- tetragonal MnAlSn (space group No. 129), UUDD spin arrangement: r²SCAN net magnetic moment μ 0.00 μB/atom
- rhombohedral Sr₃Bi₂S₄Te₂ (space group No. 166): SevenNet-l3i5+D3(BJ) (machine-learned potential) lowest zone-centre optic mode frequency (negative when imaginary) 27.47 cm^-1
- cubic V₂CrFe (space group No. 225), constrained to the V₂MoFe lattice: r²SCAN+rVV10 (remark: doubtful) net magnetic moment μ 0.14 μB/atom
- ZnTe (space group F-43m): GGA-PBEsol directionally averaged hole effective mass (harmonic mean) 0.184 mₑ; vs expt.: hole mass 0.6 m_e (zincblende)
- tetragonal CdIn₂GeSb₄ (space group No. 121): MACE-MPA-0 (machine-learned potential) C44 22.20 GPa, isotropic Poisson ratio (VRH) 0.331, speed of sound (longitudinal, polycrystalline) 3.424 km/s, polycrystalline shear wave velocity 1.720 km/s, elastic-constant Debye temperature T_D 176.6 K
- monoclinic HfSn₂S₅Se (space group No. 8), P = 1 GPa: rev-vdW-DF2 volume 22.7 Å^3/atom
- CH6F6N3As (space group R-3m): LDA CBM effective mass 1.10 mₑ
- monoclinic Co₄Ni₃Cu (space group No. 10): SCAN+rVV10 DOS near E_F (about ±0.2 eV) 0.732 states/eV per atom, spin polarisation of the electronic states near the Fermi level -61.46 %, largest on-site spin moment 1.951 Bohr magnetons